{"formula": "substrate-free 1L 2H-WS2 with one Fe adatom", "xc": "rev-vdW-DF2", "remark": "not checked against measurements", "binding energy of the free neutral atom to the sheet (positive if bound) [eV]": 1.96}
{"formula": "gaseous Al(tBu)3⁻", "case": "doublet, anion of: tris(tert-butyl)aluminium", "xc": "ωB97X-D3(BJ)", "Hirshfeld charge q(Al) [e]": 0.20, "Hirshfeld charge on each tert-butyl ligand [e]": -0.40, "Hirshfeld atomic spin population of aluminum": 0.63, "Hirshfeld spin population on each tert-butyl ligand": 0.12}
{"formula": "single F-for-O substitution in an amorphous oxide with cation composition In:Ga:Zn = 2:1:3", "xc": "HSE06 (relaxed in HSE06)", "remark": "a learned potential made the glass; not checked against measurements", "standard deviation σ of the site-resolved reaction energies for filling oxygen vacancies of charge 0 from ½F2 to give defects of charge +1 with the Fermi level at the bottom of the conduction band [eV]": 0.50}
{"formula": "interstitial N2 in an amorphous In–Ga–Zn oxide with atomic ratio In:Ga:Zn = 2:1:1", "case": "EF = E_CBM, with respect to N2(g), site bordering a void, geometry at charge 0: N2 molecule, one N with d(N–Zn) = 2.40 Å, the other without metal bonds", "xc": "HSE06", "remark": "a learned potential made the glass; not checked against measurements; without dispersion; one site in one model", "formation energy of the defect in the 0 charge state [eV]": 1.65}
{"formula": "w-InN with a 180° domain wall on (10-10)", "case": "IDB* (zigzag) inversion domain wall, biaxial strain +4% normal to the polar axis", "xc": "PBEsol", "remark": "not checked against measurements; one structure has almost no gap", "DW energy [mJ/m²]": 157.2, "Peierls barrier of the domain wall per unit area [mJ/m²]": 213.3}
{"formula": "gaseous AlMe(tBu)", "case": "name: (tert-butyl)(methyl)aluminium", "xc": "ωB97M-V//ωB97X-D3(BJ)", "Al 3p character of the orbital vacated on vertical ionization [%]": 43, "Al 3s character of the orbital vacated on vertical ionization [%]": 24, "C 2p character of the orbital vacated on vertical ionization [%]": 18, "H 1s character of the orbital vacated on vertical ionization [%]": 5, "hole-orbital weight outside the occupied free-atom shells (vertical ionization) [%]": 6, "r.m.s. radius of the orbital that loses an electron on vertical ionisation [Å]": 2.0}
{"formula": "HfCl3(a) → HfCl2(a) + Cl(a) on HfN(100)-Hf/N", "xc": "rev-vdW-DF2", "remark": "this method puts whole depositions too far uphill; the program warned about an electronic state", "reaction energy with each species adsorbed separately [eV]": -0.12}
{"formula": "substrate-free ZrO2 film 6 cation layers thick, cut parallel to the (001) plane of the monoclinic P21/c crystal", "case": "H2O coverage of 1 per 27 Å² on each side", "xc": "r2SCAN+rVV10", "remark": "not checked against measurements; sensitive to the arrangement of H", "absolute vacuum-level difference between the two surfaces [eV]": 0.00, "change in ionization potential relative to the bare film (from the bulk VBM, averaged over both surfaces) [eV]": -0.55}
{"formula": "pseudomorphic Au overlayer on W(110)", "xc": "r2SCAN+rVV10", "lower principal misfit strain (positive if stretched) (against its own fcc (111)) [%]": -11.0, "higher principal misfit strain (positive if stretched) (against its own fcc (111)) [%]": 9.0, "epitaxial strain relative to bcc (110) at the same volume per atom (positive = tensile) [%]": -2.9}
{"formula": "adlayer of iPr-amd on Al/Ni-terminated NiAl(110)", "case": "1.64 nm² cell, iPr-amd: N,N'-diisopropylacetamidinate", "xc": "r2SCAN+rVV10//rev-vdW-DF2", "remark": "not checked against measurements", "average formation energy per adsorbate at a coverage of 0.6 nm⁻², relative to gas-phase CH4, NH3 and H2 [eV]": 6.24, "average formation energy per adsorbate at a coverage of 1.2 nm⁻², relative to gas-phase CH4, NH3 and H2 [eV]": 6.27, "average formation energy per adsorbate at a coverage of 1.8 nm⁻², relative to gas-phase CH4, NH3 and H2 [eV]": 6.57}
{"formula": "adsorbate-free Rh (111) facet", "case": "C atom (bonded to 2 H, O and C) of intact adsorbed EtOH, surface coverage 1.01 nm⁻²", "xc": "r2SCAN ΔSCF on r2SCAN+rVV10 geometries", "remark": "not checked against measurements", "core-level C 1s binding-energy shift (relative to C bonded to 2 H, O and C in gaseous EtOH, after adding the adsorbate-free surface's work function) [eV]": -0.98, "initial-state part of the C 1s shift (relative to C bonded to 2 H, O and C in gaseous EtOH, after adding the adsorbate-free surface's work function) [eV]": 1.48, "final-state (screening) part of the C 1s shift (relative to C bonded to 2 H, O and C in gaseous EtOH, after adding the adsorbate-free surface's work function) [eV]": -2.46}
{"formula": "hydroxylated hexagonal La2O3(0001), with 10.0 OH per nm²", "case": "surface O atom (bonded to 5 La; 3.2 Å below the surface's top heavy atom; one of 4 alike)", "xc": "r2SCAN on r2SCAN+rVV10 geometries", "remark": "one of several forms of this termination; the surface is metastable, as it has a lower form; a little less sure, as it converged slowly", "Q_Bader of O (final state, incl. core-hole charge) [e]": -0.84}
{"formula": "gaseous CF2⁻", "case": "doublet, anion of: difluorocarbene", "xc": "ωB97X-D3(BJ)", "ZPE [eV]": 0.133}
{"formula": "O vacancy with added H near the interface of orthorhombic Hf0.5Zr0.5O2(100) on amorphous SiO2", "case": "in o-Hf0.5Zr0.5O2, 0.3 Å away from interface 1", "xc": "HSE06", "remark": "one site in one model; a metastable level; includes a wider rearrangement of the stack; this method missed its lab check", "CTL (0/-1) relative to the o-Hf0.5Zr0.5O2 VBM [eV]": 3.55}
{"formula": "elementary step SiHF* + * → SiH* + F* on W(110)", "xc": "harmonic transition-state theory on RPBE//rev-vdW-DF2", "log10(kf/s⁻¹) at 200 °C": 2.7, "log10(kf/s⁻¹) at 300 °C": 4.4, "log10(kf/s⁻¹) at 400 °C": 5.6, "log10 kb (s⁻¹ per site, unit coverages) at 300 °C": 7.5}
{"formula": "free-standing slab model of the anatase (I41/amd) TiO2 (101) surface containing 4 cation layers", "case": "1 adsorbed NH3 per face in a 2×1 cell (39 Å²)", "xc": "r2SCAN+rVV10", "remark": "not checked against measurements; these methods wrongly put other TiO2 phases below rutile", "energy with respect to bulk rutile (P42/mnm) and gas-phase NH3 at 0 K [meV per cation]": 100.4, "excess energy of the underlying bulk polymorph over bulk rutile (P42/mnm) [meV per cation]": -4.3}
{"formula": "centrosymmetric orthorhombic (Pbcn) Hf0.5Zr0.5O2 with Ge dopants on 37.5% of the metal sites", "case": "σ = 0, single SQS configuration, Ge12Hf10Zr10O64", "xc": "r2SCAN+rVV10", "mean net Bader charge of Ge [e]": 2.54, "mean net Bader charge of Hf [e]": 2.73, "mean net Bader charge of Zr [e]": 2.69, "mean net Bader charge of O [e]": -1.32}
{"formula": "polar orthorhombic (Pca21) ZrO2 with Sc on 6.25% of the cation sites and compensating vacancies on 1.56% of the O sites", "case": "(001)-oriented film, ε = +3% (biaxial), one Zr30Sc2O63 special quasirandom structure, monodomain, x1 along the long cell axis, x3 along P referenced to fluorite", "xc": "r2SCAN+rVV10", "remark": "not checked against measurements", "piezoelectric constant e33 [C/m2]": -2.36, "piezoelectric constant e31 [C/m2]": -3.58, "piezoelectric constant e32 [C/m2]": -2.30, "piezoelectric constant e15 [C/m2]": -0.67, "piezoelectric constant e24 [C/m2]": 0.41}
{"formula": "lone Ir ad-atom directly on RuAl(110), with no layer in between", "xc": "transition-state theory on rev-vdW-DF2", "remark": "the same calculation in r2SCAN+rVV10 missed its lab check on barriers", "Γ_hop per path in the easiest direction at 25 °C [s⁻¹]": 9.4, "Γ_hop per path in the easiest direction at 100 °C [s⁻¹]": 1800, "Γ_hop per path in the easiest direction at 250 °C [s⁻¹]": 710000, "Γ_hop per path in the easiest direction at 400 °C [s⁻¹]": 2e+07}
{"formula": "indium gallium zinc oxide", "sg": "P2/m", "case": "technetium replacing gallium, ordered cations, ground-state configuration in each charge state", "xc": "r2SCAN", "remark": "the supercell may bias an open shell's anisotropy; not checked against measurements", "slope of the defect formation energy versus biaxial strain in the (001) plane (tensile positive) for charge state 0 [meV/%]": -98, "dE_f/dε (uniaxial stress ∥ [100], tensile ε > 0, q = 0) [meV/%]": 7}
{"formula": "a-GaZnO (Ga:Zn = 2:1)", "case": "Ga atom (bonded to 4 O; 2.76 Å from the defect) at an O vacancy (charge +2; the missing O was bonded to 3 Ga; nearest metals Ga at 2.2 Å, Ga at 2.2 Å, Ga at 2.8 Å, Ga at 3.3 Å and Zn at 3.4 Å)", "xc": "r2SCAN", "remark": "not checked against measurements; a learned potential made the glass; includes a lasting rearrangement of the glass; without the cell's charged background, about 0.2 eV higher per unit of positive charge; with the core hole its sign may differ", "initial-state Ga 1s binding energy relative to the average for gallium in the defect-free film [eV]": 0.37, "initial-state Ga 1s core-level shift (CLS) from the same atom's binding energy in the pristine structure [eV]": 0.16}
{"formula": "amorphous multicomponent oxide with In, Ga and Zn cations in a mole ratio of 4:1:1", "case": "O atom (bonded to 3 In and 1 Zn at 2.01 to 2.27 Å), pristine, quenched model 3", "xc": "r2SCAN with semicore states", "remark": "such values missed their lab check; a learned potential made the glass", "¹⁷O C_Q [MHz]": 2.77}
{"formula": "O-site vacancy in amorphous quaternary In–Ga–Zn–O, In:Ga:Zn = 1:3:2", "case": "electron chemical potential at the CBM, ½O2 as the reservoir", "xc": "r2SCAN", "remark": "a learned potential made the glass; not checked against measurements", "root-mean-square deviation of the formation energy from its site average, charge +2 [eV]": 0.61, "root-mean-square deviation of the formation energy from its site average, charge 0 [eV]": 0.36}
{"formula": "monoclinic Ga2O3", "case": "B interstitial defect (B_i), in the energetically most favorable arrangement on its migration route", "xc": "r2SCAN", "remark": "a rival form or path lies close; not checked against measurements", "lowest eigenvalue of the elastic dipole tensor in charge state +3, with the Fermi level at the VBM (positive for lattice expansion) [eV]": 3.4, "elastic dipole P_mid (intermediate eigenvalue, positive for outward expansion of the crystal), charge +3, EF = VBM [eV]": 12.7, "elastic dipole tensor, max. principal value (q = +3, EF at VBM, > 0 for expansion) [eV]": 14.8}
{"formula": "tetragonal (P4mm) PbZr0.5Ti0.5O3(001) sandwiched between RuO2-terminated SrRuO3(001) electrodes under short-circuit conditions", "case": "17 cation planes thick, ending in PbO, ordered alloy, cubic perovskite SrRuO3 strained to fit the film, abrupt single-domain model", "xc": "PBEsol on r2SCAN+rVV10 geometries", "remark": "the same calculation in HSE06 missed its lab check; sensitive to spin", "Φn (P pointing away from the interface) [eV]": 1.54, "φBn at the interface where P points from the film into the electrode [eV]": 0.49, "hole Schottky barrier height with polarization pointing away from the interface [eV]": 0.87, "Φp (P pointing toward the interface) [eV]": 1.92}
{"formula": "Si3H8(a) → SiH3SiHSiH3(a) + H(a) on CoSi(100)-Co/Si", "xc": "optB88-vdW//rev-vdW-DF2", "remark": "the same calculation in rev-vdW-DF2 missed its lab check; it probably has a faster way to split; no saddle was found on the path", "energy of the highest point on the proposed path relative to the gas-phase reactant [eV]": -2.84}
{"formula": "CH/Ir(211)", "case": "slab area 1.09 × 10⁻¹⁴ cm² per cell", "xc": "rev-vdW-DF2", "work function Φ at 7.3 nm⁻² [eV]": 4.50, "Bader net charge per adsorbed species (mean) at 7.3/nm² [e]": -0.35, "work function Φ at 9.1 nm⁻² [eV]": 4.20, "Bader net charge per adsorbed species (mean) at 9.1/nm² [e]": -0.32, "work function Φ at 11.0 nm⁻² [eV]": 3.88, "Bader net charge per adsorbed species (mean) at 11.0/nm² [e]": -0.30}
{"formula": "TiO2 in the rutile structure with Ti partially replaced by Al and Ta (1 and 1, respectively, in 8 formula units)", "case": "(101) film strained to lattice-match IrO2, minimum-energy configuration among those sampled, P1 space group", "xc": "r2SCAN+rVV10", "remark": "not checked against measurements; for one orientation of the dopants", "maximum oxygen offset with respect to its site in the ideal structure [Å]": 0.08}
{"formula": "gas-phase ion-pair formation e⁻ + ZnEtPh → ZnEt⁺ + Ph⁻ + e⁻", "xc": "r2SCAN-D4//ωB97X-D3(BJ)", "remark": "not checked against measurements", "thermochemical threshold at 0 K [eV]": 9.46}
{"formula": "gaseous CuF(vtms)", "case": "name: fluoro(vinyltrimethylsilane)copper", "xc": "ωB97M-V//ωB97X-D3(BJ)", "proportion of C 2p character in the extra electron's orbital in the optimised anion structure [%]": 70, "proportion of Cu 3d character in the extra electron's orbital in the optimised anion structure [%]": 10, "proportion of Cu 4s character in the extra electron's orbital in the optimised anion structure [%]": 6, "share of the attached electron's orbital in the relaxed anion not accounted for by the isolated atoms' occupied shells [%]": 6, "root-mean-square (RMS) radius of the orbital occupied by the extra electron in the geometry-optimized anion [Å]": 2.0}
{"formula": "gas-phase ion-pair formation e⁻ + CoCp(CO)(PH3) → Co(CO)(PH3)⁺ + Cp⁻ + e⁻", "xc": "PBE0-D3(BJ)//ωB97X-D3(BJ)", "remark": "not checked against measurements", "thermochemical threshold at 0 K [eV]": 7.51}
{"formula": "Cu2O(100) with 5.6 bridging OH per nm² (a model of copper's native oxide)", "case": "reaction Ru(tmm)(CO)3 → Ru(tmm)(CO)2* + CO (Ru(tmm)(CO)3 = tricarbonyl(trimethylenemethane)ruthenium) at a full inhibitor layer of 3-hexyne (bound by hexyne + H* → C6H11*; 2.8 per nm²), less one molecule per cell,, 1.43 nm² cell", "xc": "r2SCAN+rVV10", "atoms-in-molecules (AIM) charge of the reacting O atom at the transition state [e]": -1.18, "atoms-in-molecules (AIM) charge of the reacting Ru atom at the transition state [e]": 0.78, "atoms-in-molecules (AIM) charge of the reacting C atom at the transition state [e]": 1.04}